DFT results

| formula | space group | functional | E_f [eV per atom] |
|---|---|---|---|
| SrErS2 | R-3m | DFT (r2SCAN) | -2.32 |